Computed values

Ni<sub>5</sub>Pt<sub>4</sub>, slab cut parallel to the (100) plane, slab thickness ca. 8 Å, Miller indices {110} referred to the underlying cubic lattice by optPBE-vdW => WF 5.1 eV
(10-10) In<sub>2</sub>AuNi surface [P-3m1], 10.8 Å slab by BEEF-vdW => WF 4.2 eV
Ti3VAl2N2 [P3m1], (11-20) surface, 4.4 Å film by HSE => WF 3.7 eV
(0001) RhIr<sub>2</sub>Sc<sub>4</sub> surface [R-3m], 14.6 Å slab by HSE => WF 2.9 eV